We ran WC on Ba2Sr2Mg2P3Cl3 in Cm (remark: doubtful: the gap is so narrow that the bands may be crossed or inverted) and found that its calculated energy band gap is 0.06 eV. As measured, GaP (F-43m) has an ionisation energy of 5.83 eV (photothreshold). We ran GGA-PBE on the (11-20) surface of wurtzite GaP in P63mc (9.7 Å film) and found that its IP is 5.47 eV. When a neutral vacancy on the Zn sublattice (site 2 of 2) in 4H-ZnS (32 atoms/cell) is calculated with r²SCAN (remark: doubtful: the moment doesn't fit the electron count, so bands are partly filled on this k-mesh), the total spin magnetic moment of the cell is 1.642 Bohr magnetons and the maximum local spin moment is 0.249 Bohr magnetons. Experiment gives InBO3 (R-3c) a band gap of 5.3 eV (calcite type, powder). We ran GGA-PBEsol on calcite-type InBO3 and found that its calculated largest energy gap near the Fermi level is 2.544 eV and its calculated energy of the lowest unoccupied state relative to the highest occupied state is 2.544 eV. When N at the O position (site 4 of 8) in ordered Hf0.25Zr0.25Ti0.5O2 in Pmm2 (1/16 substitution) is calculated with r²SCAN, the total spin magnetic moment of the cell is 1 Bohr magnetons and the maximum local spin moment is 0.629 Bohr magnetons. When Pb3S2Se in I4/mmm is calculated with GGA-PBEsol (remark: without LO-TO splitting), the highest optical phonon frequency at Γ is 184 1/cm. When the (10-10) surface of AlCu in R-3m (6.3 Å film) is calculated with AM05, the electronic density of states near the Fermi level (within about 0.2 eV) is 0.320 states/eV per atom. When ordered HfGe0.5Si0.5O4 in C2/m is calculated with RPBE, the calculated energy band gap is 1.51 eV. We ran LDA on Zn3STe2 in I-4m2 and found that its calculated energy band gap is 1.04 eV. We ran GGA-PBE on ordered Cd0.75Hg0.25Se0.25Te0.75(11-20) in R3m (film 4.5 angstroms in thickness) (remark: doubtful: it includes the strain energy of another functional's geometry) and found that its surface energy per unit area is 0.20 J/m². When Nb2VCN2 in I4/mmm is calculated with PET-OMat-S (machine-learned potential), the bulk modulus is 262 GPa. We ran GGA-PBE on ordered Hf0.25Zr0.75O2 in P-4m2 and found that its a-axis length is 3.617 Å and its lattice parameter c is 10.56 Å. When BiSbTe3 in C2/m is calculated with PET-OMat-S+D3(BJ) (machine-learned potential), the mean atomic volume is 32.8 Å^3/atom. We ran MACE-MPA-0 (machine-learned potential) on L10 CoNi(110) (film 5.1 angstroms in thickness) and found that its surface energy per unit area is 2.45 J/m². When ordered HfTa1.5Nb1.5C4 in Cm is calculated with GGA-PBEsol, the electronic density of states near the Fermi level (within about 0.4 eV) is 0.319 states/eV per atom. When CaGa2 in P6_3/mmc is calculated with r²SCAN, the mean atomic volume is 21.0 Å^3/atom. When a neutral W antisite on the Mo site (next to 5 Ge and 5 Si) in ordered W0.25Mo0.75GeSi in P4mm (24-atom simulation cell, with respect to the elemental phases) is calculated with GGA-PBE, the defect formation enthalpy ΔHf is 0.56 eV. When Sn (Fd-3m) is measured, the bulk modulus is 42.5 GPa (semiconducting form). When α-Sn in Fd-3m is calculated with GFN1-xTB (tight binding), the bulk modulus is 59 GPa. We ran PBE0@PBE on a freestanding sheet of ordered In0.5Al0.5S0.5Se0.5 (remark: doubtful) and found that its CBM depth below vacuum is 2.94 eV. In the lab, Te (P3121) shows a band gap of 0.33 eV (0 K). We ran HSEsol on Te in P3_121 and found that its calculated Eg (direct) is 0.746 eV. We ran LDA on a sheet of InGaSe2 in P-3m1 (1 layer) (remark: doubtful: it includes the strain energy of another functional's geometry) and found that its formation energy is -0.44 eV/atom. We ran rev-vdW-DF2 on a (001) film of TaW2 (about 14 Å thick ({110} on the underlying cubic axes), with Re for the outermost W) and found that its work function Φ is 4.90 eV. We ran GGA-PBE on the (100) surface of FeB-type HfSi in Pnma (6.9 Å film) and found that its surface energy per unit area is 2.39 J/m². We ran PBE+D3(BJ) on a freestanding sheet of ordered In0.5Ga0.5S0.5Se0.5 in R3m (2 monolayers) and found that its nearest-neighbor distance averaged over all atoms is 2.513 Å, its vertical height h between the lowest and highest atoms is 13.07 Å and its average interlayer distance d is 8.029 Å.